Relaxed structures from a DFT study of the reaction O-Ge(OEt)3* + Te(SiMe3)2 → O-Ge(OEt)2(Te(SiMe3))* + SiMe3(OEt) (ligand swap with a co-reactant; following O-H* + Ge(OEt)4 → O-Ge(OEt)3* + EtOH; the grafted Ge is bonded to one O of the surface) on α-cristobalite SiO2(101) with 4.9 single silanols per nm²

They can include metastable forms, forms that only their symmetry keeps from distorting, and reference structures, such as a clean host or a free molecule. Many lattices were held, and may come from another functional. Learned potentials proposed many of the starting structures, and made any amorphous part.

A slab (7 C, 1 Ge, 34 H, 66 O, 33 Si and 1 Te atoms), relaxed in r2SCAN+rVV10 with the first 40 atoms held:
142
Lattice="12.8567 0 0 -2.0524 12.6918 0 0 0 30" pbc="T T F"
H 7.08 2.814 6
H 3.353 5.987 6
H -0.375 9.16 6
H 8.755 12.333 6
H 1.73 0.184 6.474
H 10.859 3.357 6.474
H 7.132 6.53 6.474
H 3.405 9.703 6.474
O 5.86 1.102 7.332
O 2.133 4.275 7.332
O 11.262 7.448 7.332
O 7.535 10.621 7.332
Si 6.589 2.542 7.355
Si 2.862 5.715 7.355
Si -0.866 8.888 7.355
Si 8.264 12.061 7.355
Si 2.254 0.295 7.843
O 9.267 0.518 7.774
Si 11.383 3.467 7.843
O 5.539 3.691 7.774
Si 7.656 6.64 7.843
O 1.812 6.864 7.774
Si 3.929 9.813 7.843
O 10.941 10.037 7.774
O 0 2.816 7.898
O 9.129 5.989 7.898
O 5.402 9.162 7.898
O 1.675 12.335 7.898
Si 5.232 0.017 8.345
O 2.383 1.84 8.29
Si 1.505 3.19 8.345
O 11.512 5.013 8.29
Si 10.634 6.363 8.345
O 7.785 8.186 8.29
Si 6.907 9.536 8.345
O 4.058 11.358 8.29
O 7.806 2.577 8.414
O 4.078 5.75 8.414
O 0.351 8.923 8.414
O 9.481 12.096 8.414
Si 9.109 1.722 8.85
Si 1.645 8.064 8.845
Si 10.779 11.238 8.849
O 10.409 2.678 8.863
Si 5.379 4.895 8.853
O 6.681 5.85 8.864
O 2.953 9.015 8.869
O -0.772 12.191 8.866
O 5.246 0.62 9.849
O 1.55 3.84 9.818
O 10.675 7.021 9.815
O 6.925 10.126 9.848
O 1.386 7.462 10.32
O 10.554 10.671 10.341
O 8.947 1.155 10.353
O 5.202 4.333 10.357
O 0.144 2.117 11.203
O 9.204 5.36 11.198
Si 4.627 0.379 11.322
Si 0.89 3.553 11.254
Si 10.006 6.768 11.253
Si 6.298 9.926 11.323
O 1.794 11.654 11.334
O 5.437 8.555 11.366
O -0.168 4.724 11.596
O 8.995 7.97 11.607
O 5.342 11.196 11.624
O 3.614 1.59 11.674
Si 1.924 7.617 11.833
Si 9.456 1.4 11.872
Si 5.687 4.55 11.888
Si 11.097 10.849 11.856
O 3.392 6.964 11.952
O -0.298 10.185 11.986
O 10.917 0.766 12.127
O 7.162 3.929 12.124
O 9.577 2.97 12.23
Si 8.707 4.325 12.345
O 5.802 6.109 12.296
O 2.077 9.171 12.251
O -1.611 12.408 12.261
O 5.804 0.414 12.438
Si 12.476 1.101 12.359
O 2.045 3.588 12.385
O 11.169 6.741 12.377
Si 4.878 7.434 12.4
O 7.474 9.915 12.432
Si 1.227 10.546 12.378
Si -0.384 5.856 12.733
O 8.395 0.673 12.846
Si 3.374 2.753 12.778
O 4.641 3.755 12.834
O 0.902 6.832 12.819
Si 8.815 9.075 12.783
O 10.063 10.099 12.841
Si 5.119 12.307 12.777
O -0.146 1.811 13.812
O 8.92 5.02 13.809
O 4.941 7.948 13.931
O 1.36 11.106 13.89
H 9.842 5.097 14.101
H 0.76 1.763 14.155
O 3.01 2.133 14.236
O -0.734 5.136 14.156
H 8.409 7.443 14.243
O 8.712 8.358 14.232
H 4.348 8.655 14.246
O 5.044 11.569 14.199
H -0.432 4.223 14.259
H 6.518 2.728 14.487
H 1.972 10.588 14.453
H 3.607 1.5 14.664
H 2.473 7.288 15.161
H 1.08 8.37 15.346
O 3.325 9.808 15.331
H 7.249 4.045 15.406
H 8.613 0.766 15.535
C 6.508 3.239 15.454
H 7.269 10.778 15.504
H 5.518 3.686 15.58
H 6.464 9.208 15.603
Ge 4.34 11.243 15.764
C 1.934 7.926 15.864
C 6.788 10.073 16.192
C 2.842 8.99 16.429
C 8.55 1.212 16.532
H 9.337 1.974 16.598
H 1.551 7.297 16.672
Te 4.995 0.338 16.841
Si 6.919 2.057 16.82
H 8.613 9.181 16.847
O 5.643 10.711 16.813
H 3.705 8.552 16.943
H 2.305 9.628 17.143
H 8.754 0.436 17.273
C 7.737 9.66 17.289
H 8.063 10.53 17.864
H 7.254 8.957 17.972
C 6.843 2.866 18.498
H 7.584 3.672 18.541
H 5.861 3.306 18.692
H 7.064 2.157 19.299

A slab (7 C, 1 Ge, 34 H, 66 O, 33 Si and 1 Te atoms), relaxed in r2SCAN+rVV10 with the first 40 atoms held:
142
Lattice="12.8567 0 0 -2.0524 12.6918 0 0 0 30" pbc="T T F"
H 7.08 2.814 6
H 3.353 5.987 6
H -0.375 9.16 6
H 8.755 12.333 6
H 1.73 0.184 6.474
H 10.859 3.357 6.474
H 7.132 6.53 6.474
H 3.405 9.703 6.474
O 5.86 1.102 7.332
O 2.133 4.275 7.332
O 11.262 7.448 7.332
O 7.535 10.621 7.332
Si 6.589 2.542 7.355
Si 2.862 5.715 7.355
Si -0.866 8.888 7.355
Si 8.264 12.061 7.355
Si 2.254 0.295 7.843
O 9.267 0.518 7.774
Si 11.383 3.467 7.843
O 5.539 3.691 7.774
Si 7.656 6.64 7.843
O 1.812 6.864 7.774
Si 3.929 9.813 7.843
O 10.941 10.037 7.774
O 0 2.816 7.898
O 9.129 5.989 7.898
O 5.402 9.162 7.898
O 1.675 12.335 7.898
Si 5.232 0.017 8.345
O 2.383 1.84 8.29
Si 1.505 3.19 8.345
O 11.512 5.013 8.29
Si 10.634 6.363 8.345
O 7.785 8.186 8.29
Si 6.907 9.536 8.345
O 4.058 11.358 8.29
O 7.806 2.577 8.414
O 4.078 5.75 8.414
O 0.351 8.923 8.414
O 9.481 12.096 8.414
Si 9.11 1.724 8.844
Si 10.779 11.239 8.85
O 10.409 2.68 8.864
Si 5.377 4.891 8.857
O 6.68 5.848 8.865
Si 1.646 8.065 8.853
O 2.956 9.014 8.868
O -0.772 12.191 8.867
O 5.282 0.647 9.827
O 1.547 3.833 9.822
O 10.689 7.012 9.816
O 6.881 10.112 9.863
O 8.949 1.15 10.343
O 1.398 7.503 10.345
O 10.551 10.677 10.345
O 5.192 4.312 10.355
O 0.121 2.127 11.211
O 9.177 5.367 11.192
Si 9.999 6.763 11.243
O 1.825 11.621 11.225
Si 4.625 0.363 11.27
Si 0.889 3.553 11.261
Si 6.301 9.918 11.362
O 5.496 8.521 11.475
O 3.571 1.547 11.592
O -0.153 4.737 11.607
O 9 7.984 11.565
O 5.318 11.152 11.724
Si 9.444 1.403 11.862
Si 5.661 4.5 11.896
Si 1.921 7.656 11.869
Si -1.756 10.857 11.858
O 3.381 6.99 11.988
O -0.285 10.22 11.984
O 10.899 0.765 12.139
O 7.151 3.905 12.122
O 9.576 2.976 12.216
Si 8.69 4.321 12.333
O 5.754 6.051 12.32
O 2.057 9.204 12.319
O -1.631 12.416 12.271
O 5.776 0.417 12.405
Si 12.456 1.108 12.366
O 2.047 3.558 12.392
O 11.145 6.731 12.384
O 7.512 9.952 12.438
Si 1.241 10.601 12.352
Si 4.87 7.403 12.474
Si 3.359 2.671 12.74
Si -0.391 5.869 12.741
O 8.369 0.686 12.819
O 4.635 3.66 12.83
O 0.88 6.861 12.83
Si 8.829 9.068 12.76
O 10.092 10.074 12.848
Si 5.085 12.33 12.808
O -0.166 1.816 13.821
O 8.913 5.013 13.802
O 1.361 11.347 13.787
O 4.773 7.862 14.006
H 0.747 1.781 14.147
H 9.838 5.044 14.097
H 8.624 7.329 14.141
H 3.3 1.002 14.224
O 3.019 1.927 14.152
O -0.75 5.141 14.159
O 8.66 8.293 14.175
H -0.419 4.24 14.272
O 4.951 11.787 14.305
H 6.444 1.879 14.53
H 5.339 8.456 14.53
H 1.951 10.929 14.461
H 7.129 3.452 14.946
H 2.152 7.756 15.054
H 9.316 0.394 15.16
H 9.947 2.031 15.331
H 0.782 8.856 15.321
C 6.676 2.545 15.362
O 3.044 10.225 15.517
H 7.731 9.979 15.736
H 5.734 2.827 15.839
C 1.608 8.328 15.806
Ge 4.614 11 15.823
C 9.46 1.209 15.872
O 5.705 9.602 15.915
H 7.304 7.591 16.408
H 1.183 7.631 16.534
C 2.539 9.293 16.498
C 7.011 9.715 16.516
Si 7.852 1.806 16.594
H 10.14 0.874 16.659
H 3.381 8.753 16.948
C 7.365 8.392 17.148
H 2.024 9.857 17.286
H 6.999 10.515 17.268
H 8.388 8.425 17.531
H 8.653 3.899 17.574
Te 4.649 12.548 17.81
C 8.158 3.012 17.987
H 6.686 8.16 17.972
H 7.226 3.342 18.454
H 8.806 2.596 18.761

A slab (7 C, 1 Ge, 34 H, 66 O, 33 Si and 1 Te atoms), relaxed in r2SCAN+rVV10 with the first 40 atoms held:
142
Lattice="12.8567 0 0 -2.0524 12.6918 0 0 0 30" pbc="T T F"
H 7.08 2.814 6
H 3.353 5.987 6
H -0.375 9.16 6
H 8.755 12.333 6
H 1.73 0.184 6.474
H 10.859 3.357 6.474
H 7.132 6.53 6.474
H 3.405 9.703 6.474
O 5.86 1.102 7.332
O 2.133 4.275 7.332
O 11.262 7.448 7.332
O 7.535 10.621 7.332
Si 6.589 2.542 7.355
Si 2.862 5.715 7.355
Si -0.866 8.888 7.355
Si 8.264 12.061 7.355
Si 2.254 0.295 7.843
O 9.267 0.518 7.774
Si 11.383 3.467 7.843
O 5.539 3.691 7.774
Si 7.656 6.64 7.843
O 1.812 6.864 7.774
Si 3.929 9.813 7.843
O 10.941 10.037 7.774
O 0 2.816 7.898
O 9.129 5.989 7.898
O 5.402 9.162 7.898
O 1.675 12.335 7.898
Si 5.232 0.017 8.345
O 2.383 1.84 8.29
Si 1.505 3.19 8.345
O 11.512 5.013 8.29
Si 10.634 6.363 8.345
O 7.785 8.186 8.29
Si 6.907 9.536 8.345
O 4.058 11.358 8.29
O 7.806 2.577 8.414
O 4.078 5.75 8.414
O 0.351 8.923 8.414
O 9.481 12.096 8.414
Si 9.11 1.722 8.843
Si 5.378 4.893 8.849
Si 1.649 8.065 8.847
O 10.408 2.68 8.863
O 6.68 5.849 8.864
O 2.953 9.019 8.868
Si 10.78 11.238 8.854
O -0.772 12.193 8.865
O 5.257 0.625 9.845
O 1.541 3.844 9.817
O 10.653 6.998 9.829
O 6.899 10.158 9.835
O 8.947 1.128 10.333
O 5.185 4.309 10.34
O 1.428 7.471 10.332
O 10.584 10.677 10.356
O 0.099 2.156 11.206
Si 4.616 0.403 11.308
Si 0.862 3.583 11.25
O 9.135 5.431 11.293
Si 9.983 6.809 11.282
Si 6.264 9.967 11.306
O 1.768 11.687 11.329
O 5.431 8.578 11.35
O 3.604 1.624 11.628
O -0.176 4.773 11.584
O 9.021 8.06 11.599
O 5.292 11.219 11.635
Si 9.445 1.418 11.844
Si 5.672 4.537 11.868
Si 1.935 7.653 11.856
Si -1.76 10.88 11.881
O 3.401 7.011 12.048
O 10.895 0.773 12.134
O 9.574 2.996 12.145
O 7.129 3.881 12.108
O -0.298 10.232 12.078
O 5.813 6.105 12.225
O 2.078 9.212 12.254
O -1.623 12.449 12.259
O 5.773 0.442 12.445
Si 12.448 1.131 12.361
O 2.011 3.599 12.388
Si 8.663 4.314 12.368
O 11.152 6.766 12.403
Si 4.923 7.443 12.397
O 7.449 9.991 12.401
Si 1.243 10.59 12.405
Si 3.349 2.766 12.747
Si -0.389 5.889 12.741
O 8.368 0.721 12.819
O 4.597 3.789 12.821
O 0.887 6.882 12.82
Si 8.778 9.149 12.78
Si 5.1 12.348 12.78
O 10.053 10.14 12.867
O -0.184 1.839 13.818
O 8.806 4.855 13.892
O 5.133 7.941 13.924
O 1.452 11.173 13.905
H 0.724 1.804 14.155
O 3.003 2.084 14.189
H -0.46 4.221 14.226
O -0.679 5.16 14.167
H 9.659 5.222 14.158
O 8.58 8.43 14.217
O 5.055 11.679 14.23
H 4.542 8.619 14.303
H 6.228 2.326 14.417
H 2.103 10.682 14.444
H 3.51 1.312 14.465
H 7.667 8.246 14.47
H 6.727 3.882 15.076
H 2.568 7.288 15.084
H 1.205 8.414 15.233
H 8.856 1.011 15.339
C 6.217 2.942 15.32
O 3.479 9.788 15.335
H 7.931 11.733 15.422
H 5.177 3.167 15.566
C 2.022 7.934 15.777
H 8.701 10.197 15.836
Ge 4.652 11.068 15.811
H 9.345 2.6 15.916
C 8.845 1.668 16.211
C 8.246 11.096 16.253
C 2.94 8.957 16.395
O 6.016 10.119 16.396
H 1.586 7.303 16.555
Si 7.111 2.113 16.71
H 9.006 11.638 16.826
H 3.773 8.48 16.925
H 9.421 1.206 17.015
H 2.397 9.595 17.104
C 7.074 10.744 17.143
Te 5.727 0.054 17.415
H 6.688 11.631 17.666
H 7.37 10.021 17.91
H 7.575 4.097 18.067
C 7.078 3.141 18.266
H 6.056 3.36 18.588
H 7.6 2.651 19.091

A slab (7 C, 1 Ge, 34 H, 66 O, 33 Si and 1 Te atoms), relaxed in r2SCAN+rVV10 with the first 40 atoms held:
142
Lattice="12.8567 0 0 -2.0524 12.6918 0 0 0 30" pbc="T T F"
H 7.08 2.814 6
H 3.353 5.987 6
H -0.375 9.16 6
H 8.755 12.333 6
H 1.73 0.184 6.474
H 10.859 3.357 6.474
H 7.132 6.53 6.474
H 3.405 9.703 6.474
O 5.86 1.102 7.332
O 2.133 4.275 7.332
O 11.262 7.448 7.332
O 7.535 10.621 7.332
Si 6.589 2.542 7.355
Si 2.862 5.715 7.355
Si -0.866 8.888 7.355
Si 8.264 12.061 7.355
Si 2.254 0.294 7.843
O 9.266 0.518 7.774
Si 11.383 3.467 7.843
O 5.539 3.691 7.774
Si 7.656 6.64 7.843
O 1.812 6.864 7.774
Si 3.929 9.813 7.843
O 10.942 10.037 7.774
O 0 2.816 7.898
O 9.129 5.989 7.898
O 5.402 9.162 7.898
O 1.675 12.335 7.898
Si 5.232 0.017 8.345
O 2.383 1.84 8.29
Si 1.505 3.19 8.345
O 11.512 5.013 8.29
Si 10.634 6.363 8.345
O 7.785 8.186 8.29
Si 6.907 9.536 8.345
O 4.058 11.358 8.29
O 7.806 2.577 8.414
O 4.078 5.75 8.414
O 0.351 8.923 8.414
O 9.48 12.096 8.414
Si 5.378 4.89 8.847
Si 10.773 11.237 8.848
Si 9.109 1.721 8.851
O 10.409 2.678 8.865
O 6.679 5.848 8.867
Si 1.652 8.068 8.859
O 2.957 9.021 8.866
O -0.774 12.186 8.87
O 5.255 0.645 9.832
O 1.546 3.83 9.825
O 10.685 7.014 9.818
O 6.901 10.174 9.832
O 5.188 4.274 10.329
O 10.498 10.657 10.329
O 8.944 1.149 10.353
O 1.479 7.518 10.373
O 0.144 2.118 11.235
O 9.226 5.327 11.189
Si 4.613 0.387 11.29
Si 0.899 3.551 11.272
Si 10.011 6.743 11.251
O 5.492 8.528 11.307
Si 6.284 9.94 11.303
O 1.801 11.65 11.264
O 3.59 1.589 11.639
O -0.141 4.741 11.614
O 8.983 7.935 11.596
O 5.285 11.146 11.695
Si 11.068 10.816 11.834
Si 9.451 1.37 11.876
Si 5.69 4.497 11.85
Si 1.946 7.701 11.917
O -0.317 10.168 11.89
O 10.915 0.747 12.129
O 7.171 3.896 12.088
O 5.804 6.066 12.186
O 3.42 7.091 12.164
O -1.639 12.371 12.247
O 9.574 2.938 12.253
Si 8.711 4.298 12.334
O 5.791 0.438 12.402
Si 12.474 1.076 12.369
O 2.058 3.586 12.4
O 11.163 6.737 12.388
Si 4.979 7.437 12.396
O 2.033 9.252 12.37
O 7.484 9.953 12.389
Si 1.164 10.624 12.356
Si -0.371 5.876 12.746
Si 8.778 9.058 12.748
O 8.395 0.621 12.838
Si 3.379 2.726 12.777
O 4.665 3.717 12.83
O 0.898 6.874 12.84
O 10.072 10.023 12.839
Si 5.075 12.309 12.801
O -0.135 1.75 13.835
O 8.917 5.009 13.794
O 1.104 11.373 13.777
O 5.213 7.986 13.904
H 9.827 4.978 14.128
H 0.772 1.679 14.171
O 3.046 2.079 14.224
H 6.67 2.535 14.196
O -0.721 5.161 14.172
H 8.703 7.399 14.242
H 6.124 8.183 14.164
O 8.428 8.321 14.161
H -0.358 4.277 14.313
O 4.893 11.652 14.268
H 3.677 1.44 14.607
H 1.642 11.135 14.564
H 3.452 9.278 14.722
H 1.008 8.882 15.153
C 6.925 2.488 15.255
H 7.759 1.789 15.381
O 5.146 0.834 15.596
H 7.271 3.478 15.566
C 3.017 9.442 15.709
H 2.001 7.562 15.776
Ge 4.021 12.017 15.757
C 1.765 8.623 15.898
O 2.676 10.848 15.854
H 4.92 2.808 15.986
C 5.725 2.072 16.069
H 3.781 9.182 16.453
H 1.333 8.773 16.891
H 5.987 1.965 17.129
Te 5.598 11.894 17.715
H 1.811 12.451 17.908
H 2.708 9.561 18.563
H 4.541 1.118 18.82
C 4.276 0.06 18.874
Si 3.668 11.69 19.378
C 3.156 9.903 19.498
H 1.433 12.642 19.624
H 4.004 9.252 19.727
H 2.408 9.784 20.291
H 6.765 0.63 20.934
C 4.411 12.273 20.989
H 5.287 11.682 21.269
H 3.672 12.175 21.792

A slab (7 C, 1 Ge, 34 H, 66 O, 33 Si and 1 Te atoms), relaxed in r2SCAN+rVV10 with the first 40 atoms held:
142
Lattice="12.8567 0 0 -2.0524 12.6918 0 0 0 30" pbc="T T F"
H 7.08 2.814 6
H 3.353 5.987 6
H -0.375 9.16 6
H 8.755 12.333 6
H 1.73 0.184 6.474
H 10.859 3.357 6.474
H 7.132 6.53 6.474
H 3.405 9.703 6.474
O 5.86 1.102 7.332
O 2.133 4.275 7.332
O 11.262 7.448 7.332
O 7.535 10.621 7.332
Si 6.589 2.542 7.355
Si 2.862 5.715 7.355
Si -0.866 8.888 7.355
Si 8.264 12.061 7.355
Si 2.254 0.295 7.843
O 9.267 0.518 7.774
Si 11.383 3.467 7.843
O 5.539 3.691 7.774
Si 7.656 6.64 7.843
O 1.812 6.864 7.774
Si 3.929 9.813 7.843
O 10.941 10.037 7.774
O 0 2.816 7.898
O 9.129 5.989 7.898
O 5.402 9.162 7.898
O 1.675 12.335 7.898
Si 5.232 0.017 8.345
O 2.383 1.84 8.29
Si 1.505 3.19 8.345
O 11.512 5.013 8.29
Si 10.634 6.363 8.345
O 7.785 8.186 8.29
Si 6.907 9.536 8.345
O 4.058 11.358 8.29
O 7.806 2.577 8.414
O 4.078 5.75 8.414
O 0.351 8.923 8.414
O 9.481 12.096 8.414
Si 9.109 1.721 8.85
Si 5.378 4.89 8.847
Si 10.774 11.237 8.848
O 10.409 2.679 8.864
O 6.679 5.849 8.867
Si 1.653 8.067 8.859
O 2.957 9.02 8.866
O -0.773 12.186 8.869
O 5.255 0.644 9.832
O 1.546 3.829 9.824
O 10.686 7.013 9.819
O 6.9 10.173 9.832
O 5.184 4.276 10.328
O 10.498 10.66 10.329
O 8.945 1.15 10.353
O 1.479 7.518 10.373
O 0.145 2.115 11.231
O 9.22 5.331 11.189
Si 4.611 0.383 11.289
Si 0.899 3.549 11.27
Si 10.012 6.744 11.252
O 5.491 8.527 11.307
Si 6.282 9.94 11.304
O 1.802 11.644 11.261
O 3.584 1.582 11.636
O -0.144 4.736 11.611
O 8.986 7.938 11.597
O 5.284 11.146 11.695
Si 5.686 4.495 11.849
Si 11.066 10.818 11.835
Si 9.449 1.372 11.876
Si 1.942 7.698 11.918
O -0.319 10.169 11.893
O 10.913 0.75 12.131
O 7.169 3.895 12.084
O 5.8 6.064 12.189
O 3.418 7.091 12.166
O 9.572 2.94 12.252
Si 8.708 4.3 12.333
O -1.641 12.372 12.251
O 5.786 0.436 12.402
Si 12.473 1.078 12.369
O 2.059 3.584 12.396
O 11.163 6.734 12.389
Si 4.977 7.437 12.396
O 2.027 9.248 12.375
O 7.482 9.952 12.388
Si 1.163 10.622 12.356
Si -0.373 5.869 12.746
Si 8.777 9.059 12.748
O 8.391 0.624 12.837
Si 3.377 2.72 12.774
O 4.664 3.709 12.827
O 0.896 6.866 12.84
O 10.07 10.027 12.841
Si 5.073 12.31 12.801
O -0.135 1.759 13.832
O 8.913 5.011 13.793
O 1.11 11.375 13.774
O 5.215 7.988 13.904
H 9.819 4.969 14.136
H 0.772 1.688 14.167
O 3.041 2.073 14.22
H 6.658 2.542 14.213
O -0.722 5.146 14.168
H 8.706 7.401 14.242
H 6.128 8.179 14.16
O 8.426 8.322 14.16
H -0.382 4.25 14.288
O 4.89 11.652 14.266
H 3.667 1.427 14.601
H 1.642 11.13 14.563
H 3.459 9.264 14.735
H 1.015 8.869 15.154
C 6.904 2.493 15.275
H 7.744 1.802 15.406
O 5.134 0.822 15.601
H 7.238 3.485 15.593
C 3.019 9.433 15.719
H 2.001 7.555 15.798
Ge 4.018 12.01 15.757
C 1.765 8.617 15.907
O 2.676 10.839 15.855
H 4.892 2.793 15.995
C 5.702 2.063 16.079
H 3.779 9.178 16.469
H 1.327 8.78 16.895
H 5.959 1.956 17.14
Te 5.604 11.88 17.707
H 1.845 12.497 17.916
H 2.741 9.561 18.569
C 4.303 0.082 18.893
H 4.571 1.141 18.866
Si 3.688 11.697 19.386
C 3.16 9.915 19.513
H 1.452 12.647 19.634
H 3.996 9.264 19.78
H 2.387 9.813 20.283
H 6.813 0.632 20.928
C 4.452 12.277 20.988
H 5.326 11.68 21.263
H 3.719 12.187 21.798

A free molecule (5 C, 14 H, 1 O and 1 Si atoms), relaxed in r2SCAN+rVV10:
21
pbc="F F F"
C -0.742 -3.033 -0.064
C -0.021 -1.78 0.376
O -0.469 -0.684 -0.407
H -1.82 -2.915 0.062
H -0.413 -3.892 0.528
H -0.54 -3.238 -1.118
H -0.216 -1.588 1.442
H 1.065 -1.906 0.259
C -0.48 1.466 1.527
Si 0.054 0.866 -0.16
C -0.744 1.861 -1.509
C 1.915 0.943 -0.282
H -1.566 1.412 1.639
H -0.031 0.875 2.33
H -0.181 2.507 1.684
H -0.48 2.92 -1.432
H -1.833 1.783 -1.458
H -0.431 1.507 -2.495
H 2.266 0.553 -1.241
H 2.4 0.368 0.512
H 2.268 1.976 -0.195
